DFT results

According to DFT (PBE), a thin film exposing the (001) face of Ir (≈10 Å thick, Ir → Pt substitution at the outermost Ir sites) has a DOS within ~0.2 eV of E_F of 1.166 states/eV per atom.

According to WC, a thin film exposing the (100) face of ZnLaSbO (~8 Å thick, indexed on the ordered crystal's axes) has a calculated band gap of 0.51 eV.

At the SevenNet-l3i5+D3(BJ) (machine-learned potential) level, neutral V_O (site 1 of 5) in Nb2Ta2Sr2Ba3O15 (space group P3m1) (vs. pure elements, 24 atoms/cell) shows a formation enthalpy of 5.46 eV.

According to DFT (PBE), Hg_In (site 1 of 5) in Al3In5N8 (space group P3m1) (substitution level 1/15) has a unit-cell parameter a of 3.392 Å, a unit-cell edge length c of 22.48 Å, a ⟨d⟩ from the doped site to its 4 NNs of 2.273 Å and a relative change in mean atomic volume of 0.211 %.

According to revPBE+D3(BJ), HgCd5S3TeSe2 (space group Pm) has a heat of formation of -0.49 eV per atom.

According to PET-MAD-S 1.6 (machine-learned potential), a (1 1 0)-oriented SnLiMg surface (space group F-43m) (11.2 Å thick film) has a γ_surf of 0.27 J/m2.

According to DFT-LDA, a (1 1 1)-oriented AuCu3-type Sn3Y surface (space group Pm-3m) (13.4 Å thick film) has an electron work function of 4.29 eV.

According to DFT-LDA, the (10-10) surface of NiAs-type NiBi (space group P63/mmc) (10.7 Å film) (remark: doubtful: the k-mesh, or the interpolation on it, may be too coarse) has a DOS within ~0.2 eV of E_F of 0.705 states/eV per atom.

According to DFT (PBEsol), a (1 1 1)-oriented Cu2O surface (space group Pn-3m) (7.3 Å thick film) has a γ_surf of 0.94 J/m2.

At the PBE+D3 level, a two-dimensional (2D) nanosheet of Bi2OS2 (space group P4/nmm) (thickness of 2 layers) shows an EA of 4.48 eV.

At the PET-MAD-S 1.6 (machine-learned potential) level, Ga_As (4-fold site) in CuYAs2 (space group P4/nmm) (substitution level 1/16) shows a substitutional energy of 1.56 eV.

At the DFT (PBE) level, AlIn3P3Sb (space group Amm2) shows a unit-cell parameter a of 4.269 Å, a b-axis length of 8.478 Å and a unit-cell edge length c of 12.04 Å.

According to DFT-LDA, neutral V_Al (site 3 of 3) in Al3Ga4ScN8 (space group Pm) (vs. pure elements, 32 atoms/cell) (remark: doubtful: it includes the strain energy of another functional's geometry) has a formation enthalpy of 9.24 eV.

At the r2SCAN meta-GGA level, a (1 0 0)-oriented PbMgO2 surface (space group P4/nmm) (9.6 Å thick film) (remark: doubtful: it includes the strain energy of another functional's geometry) shows a γ_surf of 0.76 J/m2.

At the DFT-LDA level, the (11-20) surface of Ge3SSeTe (space group P3m1) (9.9 Å film) (remark: doubtful: it includes the strain energy of another functional's geometry) shows a γ_surf of 0.44 J/m2.

According to PW91, a (1 1 1)-oriented antifluorite K2S surface (12.9 Å thick film) (remark: doubtful: it includes the strain energy of another functional's geometry) has a γ_surf of 0.17 J/m2.